Calculated properties

LiIrTe2 (P63/mmc); PBEsol (remark: doubtful); direction-averaged optical dielectric constant: 18.16; static refractive index n(0) averaged over directions: 4.262
Ba1 O6 Sb1 V1 (P312); r2SCAN; direction-averaged optical dielectric constant: 4.310; static refractive index n(0) averaged over directions: 2.076
Ba4 Po3 Te1 (Pm-3m); r2SCAN; direction-averaged optical dielectric constant: 5.828; static refractive index n(0) averaged over directions: 2.414; optical anisotropy Δn (n_e − n_o): 0.000
ordered Na0.5Li1.5O (Pn-3m); PBEsol; direction-averaged optical dielectric constant: 3.012; static refractive index n(0) averaged over directions: 1.735; optical anisotropy Δn (n_e − n_o): 0.000
B2 In2 O4 S1 Se1 (Cm); r2SCAN+D3(BJ); direction-averaged optical dielectric constant: 4.326; static refractive index n(0) averaged over directions: 2.080
MgCdZnS3 (Cm); PBEsol; direction-averaged optical dielectric constant: 5.404; static refractive index n(0) averaged over directions: 2.325
B1 NaCl; PBEsol; direction-averaged optical dielectric constant: 2.568; static refractive index n(0) averaged over directions: 1.603; optical anisotropy Δn (n_e − n_o): 0.000; vs experimental value: electronic permittivity 2.25 (NaCl structure, square of refractive index), refractive index 1.544 (halite, cubic, at 589 nm)
ordered NaCuS0.5Se0.5 (Amm2); PBEsol (remark: doubtful); direction-averaged optical dielectric constant: 6.627; static refractive index n(0) averaged over directions: 2.574
SrPdH4 (Immm); r2SCAN; direction-averaged optical dielectric constant: 4.928; static refractive index n(0) averaged over directions: 2.220
Cs3 In2 O6 Tl1 (C2/m); PBEsol; direction-averaged optical dielectric constant: 5.011; static refractive index n(0) averaged over directions: 2.239
SrAg2S2 (P-3m1); r2SCAN (remark: doubtful); direction-averaged optical dielectric constant: 6.240; static refractive index n(0) averaged over directions: 2.498
MgGeTeO6 (P312); AK13; direction-averaged optical dielectric constant: 3.224; static refractive index n(0) averaged over directions: 1.796; optical anisotropy Δn (n_e − n_o): -0.205
C1 N2 Zn1 (R-3m); PBEsol; direction-averaged optical dielectric constant: 4.975; isotropic average of the lattice thermal conductivity tensor at room temperature: 5.057 W/(m·K); lattice contribution to the thermal conductivity normal to the c axis at room temperature: 4.082 W/(m·K); κ_L along the c axis at room temperature: 7.006 W/(m·K); lattice thermal conductivity (κ_xx + κ_yy + κ_zz)/3 at room temperature with one isotope per element: 5.091 W/(m·K); static refractive index n(0) averaged over directions: 2.230
Hf1 O4 Sn1 (I-4m2); r2SCAN+D3(BJ); direction-averaged optical dielectric constant: 3.806; static refractive index n(0) averaged over directions: 1.951; optical anisotropy Δn (n_e − n_o): 0.013
BaSrZnTeO6 (Cm); SG4 (remark: doubtful); direction-averaged optical dielectric constant: 4.588; static refractive index n(0) averaged over directions: 2.142
Al2 K1 Na1 Po3 Te1 (C2); PBEsol (remark: doubtful); direction-averaged optical dielectric constant: 8.827; static refractive index n(0) averaged over directions: 2.971